[DFT-PBEsol] LaAgZnSb2 (space group P3m1) (remark: doubtful: the cell is unstable against strain in DFT): elastic constant C11 = 105.4 GPa, elastic constant C12 = 44.04 GPa, elastic constant C13 = 43.01 GPa, elastic constant C33 = 93.00 GPa, elastic constant C44 = -27.70 GPa
[DFT-r2SCAN] Pt2Zn2Sn (space group P-3m1): density of states within about 0.2 eV of the Fermi level = 0.360 states/eV per atom, Drude plasma energy (mean over directions) = 6.803 eV, Drude plasma energy (in the basal plane) = 7.339 eV, Drude plasma energy (along c) = 5.579 eV, resistivity times mean free path, ρλ (mean over directions) = 10.28 10⁻¹⁶ Ω m², resistivity times mean free path, ρλ (in the basal plane) = 9.143 10⁻¹⁶ Ω m²